DFT results

Rb₄HClBr₂ (P2/m), -3% axial strain in the [001] direction by SOGGA (remark: without LO-TO splitting) -> highest Γ-point phonon frequency 453 cm^-1
Hf₂InB₂ (Cmmm) by PBEsol (remark: without LO-TO splitting) -> highest Γ-point phonon frequency 948 cm^-1
TaMnIrAl (F-43m), -0.75% axial strain in the [111] direction by r²SCAN (remark: without LO-TO splitting) -> highest Γ-point phonon frequency 327 cm^-1
Au₃NbTe₄ (P-43m), -3% biaxial strain parallel to (110), zero out-of-plane strain by r²SCAN (remark: without LO-TO splitting) -> highest Γ-point phonon frequency 228 cm^-1